According to PET-OMAD-S (machine-learned potential), MgCdTe₂ (No. 115) (remark: without LO-TO splitting) has a highest Γ-point phonon frequency of 252 cm-1.
At the PBEsol level, RuAlN2 (P-4m2) (remark: without LO-TO splitting) shows a highest Γ-point phonon frequency of 753 cm-1.
According to PET-OMAD-S (machine-learned potential), Ta₃HfC₄ (No. 139) (remark: without LO-TO splitting) has a highest Γ-point phonon frequency of 662 cm-1.
According to PBEsol, TiTaRhAl (No. 99) (remark: without LO-TO splitting) has a highest Γ-point phonon frequency of 304 cm-1.
According to PBEsol, GaInN2 (P3m1) (remark: without LO-TO splitting) has a highest Γ-point phonon frequency of 679 cm-1.
At the PET-OMAD-S (machine-learned potential) level, CaCrSe4 (I41/amd) (remark: without LO-TO splitting) shows a highest Γ-point phonon frequency of 407 cm-1.
At the PET-OMAD-S (machine-learned potential) level, chalcopyrite GaAlAs₂ (remark: without LO-TO splitting) shows a highest Γ-point phonon frequency of 347 cm-1.
At the PET-MAD-S 1.6 (machine-learned potential) level, Mo₂AsP (No. 187) (remark: without LO-TO splitting) shows a highest Γ-point phonon frequency of 407 cm-1.